Simulation summary

At the r2SCAN+rVV10 level, an unsupported (101) nanosheet comprising 6 cationic layers of t-HfO₂ (P42/nmc) (indexed on a 3.6 × 3.6 × 5.2 Å cell, with 2 H2O taken up on each face, doped with 1 Si for Hf per 45 Å² cell, dopants in the outermost cation layer at the face with the lower vacuum level before doping) (remark: this method missed its lab check; includes the doped film's leaving its phase) shows an energy of segregation from the middle of the slab (negative if exothermic) of -0.767 eV per Si.